trivalent Ge center back-bonded to two Ge atoms and one O atom near the Ge(001)/Al2O3 interface, 0.3 Å into the Ge from interface 2, the lower (001) face of Ge against Al2O3, total charge +1, reaction: Ge-H + H on an anion → bare Ge + H2 by r2SCAN (remark: one path at one site in one model; only H's modes are counted; not checked against measurements) → ΔE_ZPE‡ (forward, H) -0.132 eV, forward-barrier shift from zero-point motion with deuterium -0.093 eV, zero-point shift of the backward barrier, protium -0.021 eV, zero-point correction to the reverse barrier with deuterium -0.015 eV, zero-point energy correction to the reaction energy, with hydrogen -0.110 eV, ΔZPE of reaction for D -0.078 eV
interfacial Si dangling bond (O₂Si back-bonds) at the Si(001)/SiO2 interface, structural model 2, 0.9 Å into the amorphous SiO2 from interface 1, total charge 0, reaction: Si-H → bare Si + H in a nearby bond by r2SCAN (remark: one path at one site in one model; more than one step, with one saddle converged; only H's modes are counted, with one too many at the saddle; the same calculation in HSE06 missed its lab check) → ΔE_ZPE‡ (forward, H) -0.079 eV, forward-barrier shift from zero-point motion with deuterium -0.056 eV, zero-point shift of the backward barrier, protium -0.071 eV, zero-point correction to the reverse barrier with deuterium -0.050 eV, zero-point energy correction to the reaction energy, with hydrogen -0.008 eV, ΔZPE of reaction for D -0.006 eV
trivalent Si center back-bonded to two Si atoms and one O atom near the Si(001)/HfO2 interface, 0.6 Å into the Si from interface 2, the lower (001) face of Si against HfO2, total charge 0, reaction: Si-H → bare Si + H in a nearby bond by r2SCAN (remark: one path at one site in one model; only H's modes are counted; the same calculation in HSE06 missed its lab check) → ΔE_ZPE‡ (forward, H) -0.054 eV, forward-barrier shift from zero-point motion with deuterium -0.039 eV, zero-point shift of the backward barrier, protium -0.049 eV, zero-point correction to the reverse barrier with deuterium -0.035 eV, zero-point energy correction to the reaction energy, with hydrogen -0.006 eV, ΔZPE of reaction for D -0.004 eV
a regular Si-O bond near the interface of SiO2 on the polar faces of 4H-SiC, 1.7 Å into the amorphous SiO2 from interface 1, the Si face, (0001), of 4H-SiC against SiO2, total charge 0, reaction: Si-O + H2 → Si-H + H-O by r2SCAN (remark: one path at one site in one model; only H's modes are counted; not checked against measurements) → ΔE_ZPE‡ (forward, H) 0.017 eV, forward-barrier shift from zero-point motion with deuterium 0.012 eV, zero-point shift of the backward barrier, protium -0.122 eV, zero-point correction to the reverse barrier with deuterium -0.086 eV, zero-point energy correction to the reaction energy, with hydrogen 0.139 eV, ΔZPE of reaction for D 0.098 eV
normal Al-O bond near the interface of a-Al2O3 on a-In3GaZn2O8, 0.0 Å into the amorphous Al2O3 from interface 1, total charge 0, reaction: among the atoms of Al-O + H2, a step that breaks In-O, In-O, Zn-O, O-Al, O-Al, Al-O and H-H and forms Ga-H, Ga-O, In-H, Zn-O, Zn-O, O-Al, O-H and Al-O by r2SCAN (remark: one path at one site in one model; a more direct path may be much lower; may include a change elsewhere in the stack; only H's modes are counted, with one too many at the saddle; not checked against measurements) → ΔE_ZPE‡ (forward, H) 0.072 eV, forward-barrier shift from zero-point motion with deuterium 0.051 eV, zero-point shift of the backward barrier, protium 0.007 eV, zero-point correction to the reverse barrier with deuterium 0.005 eV, zero-point energy correction to the reaction energy, with hydrogen 0.065 eV, ΔZPE of reaction for D 0.046 eV
AsGaIn≡As• centre near the interface of Al2O3 on As-terminated In0.5Ga0.5As(001), 1.3 Å into the In0.5Ga0.5As from interface 1, the upper As-terminated (001) face of In0.5Ga0.5As against Al2O3, total charge 0, reaction: As-H + H2O → As-OH + H2 by r2SCAN (remark: one path at one site in one model; an end point may not be fully relaxed; more than one step, with one saddle converged; the path dips below its end; only H's modes are counted; not checked against measurements) → ΔE_ZPE‡ (forward, H) -0.154 eV, forward-barrier shift from zero-point motion with deuterium -0.109 eV, zero-point shift of the backward barrier, protium -0.007 eV, zero-point correction to the reverse barrier with deuterium -0.005 eV, zero-point energy correction to the reaction energy, with hydrogen -0.147 eV, ΔZPE of reaction for D -0.104 eV
O vacancy near the interface of amorphous SiO2 on single-layer MoS2, 2.5 Å into the amorphous SiO2 from interface 1, total charge 0, reaction: Si-Si + H2 → Si-H + H-Si by r2SCAN+rVV10 (remark: one path at one site in one model; only H's modes are counted; not checked against measurements) → ΔE_ZPE‡ (forward, H) 0.067 eV, forward-barrier shift from zero-point motion with deuterium 0.047 eV, zero-point shift of the backward barrier, protium -0.081 eV, zero-point correction to the reverse barrier with deuterium -0.058 eV, zero-point energy correction to the reaction energy, with hydrogen 0.148 eV, ΔZPE of reaction for D 0.105 eV
normal Ga-O bond near the interface of a-HfO2 on a-InGaZnO4, 1.4 Å into the amorphous InGaZnO4 from interface 2, total charge 0, reaction: among the atoms of Ga-O + H2, a step that breaks Ga-O and H-H and forms Ga-O, In-H, Zn-O and O-H by r2SCAN (remark: one path at one site in one model; a more direct path may be much lower; only H's modes are counted; not checked against measurements) → ΔE_ZPE‡ (forward, H) -0.041 eV, forward-barrier shift from zero-point motion with deuterium -0.029 eV, zero-point shift of the backward barrier, protium -0.093 eV, zero-point correction to the reverse barrier with deuterium -0.066 eV, zero-point energy correction to the reaction energy, with hydrogen 0.052 eV, ΔZPE of reaction for D 0.037 eV
SiO2 on Si0.75Ge0.25(001) strained to Si, Si dangling bond (backed by two Si and one Ge, a centre of the Pb family) near the interface, 0.9 Å into the Si0.75Ge0.25 from interface 1, total charge +1, reaction: Si-H + H in a bond of the channel → bare Si + H2 by r2SCAN (remark: one path at one site in one model; the reactants have a lower arrangement; a lower spin state wasn't relaxed; only H's modes are counted; the same calculation in HSE06 missed its lab check) → ΔE_ZPE‡ (forward, H) -0.060 eV, forward-barrier shift from zero-point motion with deuterium -0.042 eV, zero-point shift of the backward barrier, protium -0.028 eV, zero-point correction to the reverse barrier with deuterium -0.020 eV, zero-point energy correction to the reaction energy, with hydrogen -0.032 eV, ΔZPE of reaction for D -0.023 eV
unsaturated bond on a Ge atom bonded to three other Ge atoms, close to the interface of GeO2 on Ge(001), 1.5 Å into the Ge from interface 2, total charge +1, reaction: Ge-H → bare Ge + H in a nearby bond by r2SCAN (remark: one path at one site in one model; more than one step, with one saddle converged; the products have a lower arrangement; a carrier stays in the bands, so the reacting atoms have another charge; only H's modes are counted; not checked against measurements) → ΔE_ZPE‡ (forward, H) -0.069 eV, forward-barrier shift from zero-point motion with deuterium -0.049 eV, zero-point shift of the backward barrier, protium -0.027 eV, zero-point correction to the reverse barrier with deuterium -0.019 eV, zero-point energy correction to the reaction energy, with hydrogen -0.042 eV, ΔZPE of reaction for D -0.030 eV
single oxygen vacancy near the interface between (100)-oriented orthorhombic HfO2 and the amorphous SiO2 beneath it, 0.7 Å into the orthorhombic HfO2 from interface 1, total charge +1, reaction: H in the O vacancy → the vacancy + H on a nearby anion by r2SCAN (remark: one path at one site in one model; only H's modes are counted; not checked against measurements) → ΔE_ZPE‡ (forward, H) 0.032 eV, forward-barrier shift from zero-point motion with deuterium 0.023 eV, zero-point shift of the backward barrier, protium -0.069 eV, zero-point correction to the reverse barrier with deuterium -0.049 eV, zero-point energy correction to the reaction energy, with hydrogen 0.101 eV, ΔZPE of reaction for D 0.071 eV
V_O near the a-Al2O3/a-InGaZnO4 interface, 5.1 Å into the amorphous Al2O3 from interface 2, total charge +2, reaction: H in the O vacancy + H on a nearby anion → the vacancy + H2 by r2SCAN (remark: one path at one site in one model; the products have a lower arrangement; only H's modes are counted; not checked against measurements) → ΔE_ZPE‡ (forward, H) -0.127 eV, forward-barrier shift from zero-point motion with deuterium -0.090 eV, zero-point shift of the backward barrier, protium -0.038 eV, zero-point correction to the reverse barrier with deuterium -0.027 eV, zero-point energy correction to the reaction energy, with hydrogen -0.089 eV, ΔZPE of reaction for D -0.063 eV
N dangling bond (backed by three Si) near the interface of Si3N4 on Si(111), 5.2 Å into the amorphous Si3N4 from interface 1, total charge 0, reaction: N• + H2 → N-H + H by r2SCAN (remark: one path at one site in one model; only H's modes are counted; not checked against measurements) → ΔE_ZPE‡ (forward, H) -0.020 eV, forward-barrier shift from zero-point motion with deuterium -0.014 eV, zero-point shift of the backward barrier, protium 0.022 eV, zero-point correction to the reverse barrier with deuterium 0.015 eV, zero-point energy correction to the reaction energy, with hydrogen -0.042 eV, ΔZPE of reaction for D -0.030 eV
near-interface regular oxygen atom, a-HfO2 on a-In3GaZn2O8, 3.9 Å into the amorphous In3GaZn2O8 from interface 2, total charge +1, reaction: O-H → H on another O, sought towards the channel's middle by r2SCAN (remark: one path at one site in one model; the products have a lower arrangement; only H's modes are counted; not checked against measurements) → ΔE_ZPE‡ (forward, H) -0.141 eV, forward-barrier shift from zero-point motion with deuterium -0.099 eV, zero-point shift of the backward barrier, protium -0.150 eV, zero-point correction to the reverse barrier with deuterium -0.106 eV, zero-point energy correction to the reaction energy, with hydrogen 0.009 eV, ΔZPE of reaction for D 0.007 eV
V_O near the a-HfO2/a-InGaZn4O7 interface, 5.5 Å into the amorphous HfO2 from interface 2, total charge 0, reaction: the O vacancy + H2 → 2 H on its cations by r2SCAN (remark: one path at one site in one model; a route with other bond changes is lower; the H2 is bound to the site; only H's modes are counted, with one too many at the saddle; not checked against measurements) → ΔE_ZPE‡ (forward, H) -0.143 eV, forward-barrier shift from zero-point motion with deuterium -0.101 eV, zero-point shift of the backward barrier, protium -0.151 eV, zero-point correction to the reverse barrier with deuterium -0.107 eV, zero-point energy correction to the reaction energy, with hydrogen 0.008 eV, ΔZPE of reaction for D 0.006 eV
dangling bond on an In atom bonded to two P and one O, close to the interface of In-terminated InP(001) with HfO2, 0.9 Å into the InP from interface 2, the lower cation-terminated (001) face of InP against HfO2, total charge +1, reaction: In-H + H in a bond of the channel → bare In + H2 by r2SCAN (remark: one path at one site in one model; the bonds that change differ from those named; the reactants have a lower arrangement; the products have a lower arrangement; only H's modes are counted; not checked against measurements) → ΔE_ZPE‡ (forward, H) -0.073 eV, forward-barrier shift from zero-point motion with deuterium -0.051 eV, zero-point shift of the backward barrier, protium -0.108 eV, zero-point correction to the reverse barrier with deuterium -0.077 eV, zero-point energy correction to the reaction energy, with hydrogen 0.036 eV, ΔZPE of reaction for D 0.025 eV
V_O near the a-HfO2/a-Al2O3 interface, 5.0 Å into the amorphous Al2O3 from interface 1, total charge +1, reaction: H in the O vacancy → the vacancy + H on a nearby anion by r2SCAN (remark: one path at one site in one model; the end is hardly a minimum; the products have a lower arrangement; only H's modes are counted, with one too many at the saddle; not checked against measurements) → ΔE_ZPE‡ (forward, H) 0.010 eV, forward-barrier shift from zero-point motion with deuterium 0.007 eV, zero-point shift of the backward barrier, protium -0.071 eV, zero-point correction to the reverse barrier with deuterium -0.050 eV, zero-point energy correction to the reaction energy, with hydrogen 0.081 eV, ΔZPE of reaction for D 0.057 eV
defect-free O site near the all-amorphous interface of SiO2 on InGaZnO4, atomistic model 2, 6.4 Å into the amorphous InGaZnO4 from interface 2, total charge +1, reaction: O-H → H on another O, sought towards the channel's middle by r2SCAN (remark: one path at one site in one model; may include a change elsewhere in the stack; the products have a lower arrangement; only H's modes are counted; not checked against measurements) → ΔE_ZPE‡ (forward, H) -0.137 eV, forward-barrier shift from zero-point motion with deuterium -0.097 eV, zero-point shift of the backward barrier, protium -0.140 eV, zero-point correction to the reverse barrier with deuterium -0.099 eV, zero-point energy correction to the reaction energy, with hydrogen 0.003 eV, ΔZPE of reaction for D 0.002 eV
V_O near the a-Al2O3/a-InGaZn4O7 interface, 2.6 Å into the amorphous InGaZn4O7 from interface 2, total charge +1, reaction: H in the O vacancy → the vacancy + H on a nearby anion by r2SCAN (remark: one path at one site in one model; the products have a lower arrangement; only H's modes are counted; not checked against measurements) → ΔE_ZPE‡ (forward, H) -0.041 eV, forward-barrier shift from zero-point motion with deuterium -0.029 eV, zero-point shift of the backward barrier, protium -0.200 eV, zero-point correction to the reverse barrier with deuterium -0.142 eV, zero-point energy correction to the reaction energy, with hydrogen 0.159 eV, ΔZPE of reaction for D 0.112 eV
N-Si2Ga dangling bond near the polar Al0.25Ga0.75N/Si3N4 interfaces, 1.4 Å into the amorphous Si3N4 from interface 1, the metal face, (0001), of Al0.25Ga0.75N against Si3N4, total charge 0, reaction: N• + H2 → N-H + H by r2SCAN (remark: one path at one site in one model; only H's modes are counted, with one too many at the saddle; not checked against measurements) → ΔE_ZPE‡ (forward, H) -0.020 eV, forward-barrier shift from zero-point motion with deuterium -0.014 eV, zero-point shift of the backward barrier, protium 0.006 eV, zero-point correction to the reverse barrier with deuterium 0.004 eV, zero-point energy correction to the reaction energy, with hydrogen -0.026 eV, ΔZPE of reaction for D -0.018 eV
regular O atom near the interface of amorphous SiO2 on β-Ga2O3(-201), 3.1 Å into the amorphous SiO2 from interface 2, total charge +1, reaction: O-H → H on another O, sought towards the channel's middle by r2SCAN (remark: one path at one site in one model; only H's modes are counted; not checked against measurements) → ΔE_ZPE‡ (forward, H) -0.112 eV, forward-barrier shift from zero-point motion with deuterium -0.079 eV, zero-point shift of the backward barrier, protium -0.132 eV, zero-point correction to the reverse barrier with deuterium -0.094 eV, zero-point energy correction to the reaction energy, with hydrogen 0.020 eV, ΔZPE of reaction for D 0.014 eV
regular Hf-O bond near the interface of HfO2/nitrided SiO2 on Si(001), 1.1 Å into the amorphous SiO2 from interface 2, the first interface of SiO2 with HfO2, total charge 0, reaction: Hf-O + H2 → Hf-H + H-O by r2SCAN (remark: one path at one site in one model; the bonds that change differ from those named; an end point may not be fully relaxed; only H's modes are counted, with one too many at the saddle; not checked against measurements) → ΔE_ZPE‡ (forward, H) 0.164 eV, forward-barrier shift from zero-point motion with deuterium 0.116 eV, zero-point shift of the backward barrier, protium -0.046 eV, zero-point correction to the reverse barrier with deuterium -0.033 eV, zero-point energy correction to the reaction energy, with hydrogen 0.210 eV, ΔZPE of reaction for D 0.148 eV
near-interfacial V_O in Si0.75Ge0.25(001)/SiO2/HfO2 (Si0.75Ge0.25 pseudomorphic to Si), 0.7 Å into the amorphous SiO2 from interface 1, the upper (001) face of Si0.75Ge0.25 against SiO2, total charge 0, reaction: Si-Si + H2 → Si-H + H-Si by r2SCAN (remark: one path at one site in one model; the reactants have a lower arrangement; only H's modes are counted; not checked against measurements) → ΔE_ZPE‡ (forward, H) -0.056 eV, forward-barrier shift from zero-point motion with deuterium -0.040 eV, zero-point shift of the backward barrier, protium -0.134 eV, zero-point correction to the reverse barrier with deuterium -0.095 eV, zero-point energy correction to the reaction energy, with hydrogen 0.078 eV, ΔZPE of reaction for D 0.055 eV
Si2N2O on Si(001), Si dangling bond (backed by three Si, a centre of the Pb family) near the interface, 0.8 Å into the Si from interface 1, total charge 0, reaction: Si-H + H′2 → Si-H′ + HH′ by r2SCAN (remark: one path at one site in one model; only H's modes are counted; the same calculation in HSE06 missed its lab check) → ΔE_ZPE‡ (forward, H) -0.057 eV, forward-barrier shift from zero-point motion with deuterium -0.041 eV, zero-point shift of the backward barrier, protium -0.055 eV, zero-point correction to the reverse barrier with deuterium -0.039 eV, zero-point energy correction to the reaction energy, with hydrogen -0.002 eV, ΔZPE of reaction for D -0.002 eV